We ran DFT (PBEsol) on La2Ni2AlSi (P4mm) and found that its volume is 20.1 Å³/atom.

We ran BEEF-vdW on MnZnSn2O6 (R3) and found that its volume is 12.4 Å³/atom.